First-principles data

[transition-state theory on optB88-vdW//r2SCAN+rVV10 (no better than guessing on published processes)] bare W(110) versus amorphous SiO2 with 4.1 OH per nm², initial uptake of HfCl4 after the inhibitor (dimethylamino)trimethylsilane (100 Pa; a layer with a one-molecule gap in each cell wherever it stays), precursor at 10 Pa (remark: r2SCAN+rVV10 missed its lab check on sticking probabilities; first steps on ideal surfaces, not a film's selectivity; one patch of a glass that a learned potential made; the slab has a lower form; this approach missed its lab check on selectivity; uptake on SiO2 may be too high; uptake on W(110) may be too high): lg of the substrate-to-substrate uptake rate ratio, W(110) divided by SiO2, T = 150 °C = 0.4, lg of the substrate-to-substrate uptake rate ratio, W(110) divided by SiO2, T = 250 °C = 1.0